Compound; Space group; System; Functional; Remark; ΔE_f [eV]
LaCu4AsP2; #129; neutral vacant La site (Vac_La), pure-element reservoirs, 32-atom supercell; DFT (PBEsol); -; 3.83
YZrIr; P31m; neutral N interstitial, 27-atom cell, from the pure elements; DFT (PBEsol); -; -2.53
antimony sulfoiodide; #12; neutral interstitial He (He_i), pure-element reservoirs, 36-atom supercell; PET-OMat-S+D3(BJ) (machine-learned potential); -; 0.39
Y4AlS3; #65; neutral vacant Al site (Vac_Al), pure-element reservoirs, 32-atom supercell; DFT (PBEsol); -; 0.46
Zr5Pb3Se; #193; neutral vacant Se site (Vac_Se), pure-element reservoirs, 36-atom supercell; PET-MAD-S 1.6 (machine-learned potential); -; 2.23
YOs3B2; #191; neutral vacant Y site (Vac_Y), pure-element reservoirs, 36-atom supercell; MACE-MPA-0 (machine-learned potential); -; 3.74
Zr2Cu2GeSiP2; P-4m2; neutral Ge-on-Si antisite, 32-atom cell, from the pure elements; DFT (r2SCAN); -; 0.10
Ga5AlN6; #25; neutral interstitial F (F_i), pure-element reservoirs, 48-atom supercell; optB88-vdW; doubtful: it includes the strain energy of another functional's geometry; 1.05
Ti2NbPd9; #123; neutral vacant Pd site (Vac_Pd) (site 4 of 4), pure-element reservoirs, 48-atom supercell; DFT (r2SCAN); -; 2.10
SnGeSb4Te8; #6; neutral Te on the Sb site (Te_Sb) (site 2 of 4), pure-element reservoirs, 28-atom supercell; rVV10; -; 0.83
Al6P3AsSb2; Pm; neutral As-on-Sb antisite (site 1 of 2), 24-atom cell, from the pure elements; TM; -; -0.77
RbGaSbH; #156; neutral Ga on the Sb site (Ga_Sb), pure-element reservoirs, 36-atom supercell; PET-OMat-S (machine-learned potential); -; 1.38
Ru3CoNi2Al6; #139; neutral Al on the Ru site (Al_Ru) (site 2 of 2), pure-element reservoirs, 24-atom supercell; optB88-vdW; doubtful: it includes the strain energy of another functional's geometry; 2.21
CaPdAs2; #11; neutral vacant Ca site (Vac_Ca), pure-element reservoirs, 32-atom supercell; AM05; doubtful: it includes the strain energy of another functional's geometry; 3.37
Ga4AsSb3; P-4m2; neutral Cu interstitial, 32-atom cell, from the pure elements; DFT (LDA); -; 1.54
Au2Cu2Sn; #127; neutral vacant Sn site (Vac_Sn), pure-element reservoirs, 30-atom supercell; AM05; doubtful: it includes the strain energy of another functional's geometry; 1.99
BaSrRhGe; R3m; neutral N interstitial, 28-atom cell, from the pure elements; DFT (r2SCAN); doubtful; 0.24
La3Ag5Zn6; #12; neutral Ag on the La site (Ag_La) (17-fold site), pure-element reservoirs, 28-atom supercell; rVV10; doubtful: it includes the strain energy of another functional's geometry; 1.80
HfTiPt2Se8; #10; neutral vacant Se site (Vac_Se) (site 2 of 4), pure-element reservoirs, 24-atom supercell; MS-B86bl; doubtful: it includes the strain energy of another functional's geometry; 1.75
LaYSbTe; #160; neutral vacant Sb site (Vac_Sb), pure-element reservoirs, 28-atom supercell; DFT (PBEsol); -; 3.51
Ta4Nb2TiC7; #8; neutral Ta on the Nb site (Ta_Nb) (site 2 of 2), pure-element reservoirs, 42-atom supercell; DFT (PBEsol); -; -0.13
La2Pt2Au; #127; neutral interstitial H (H_i), pure-element reservoirs, 30-atom supercell; hybrid DFT (HSE06); doubtful: it includes the strain energy of another functional's geometry; -0.23
Mn4GaGe3; R3; neutral Mn vacancy (next to 2 Ga, 5 Ge and 6 Mn), 32-atom cell, from the pure elements; DFT (PBEsol); -; 1.05
W3Ni2N; #213; neutral vacant W site (Vac_W), pure-element reservoirs, 24-atom supercell; DFT (LDA); doubtful: it includes the strain energy of another functional's geometry; 2.69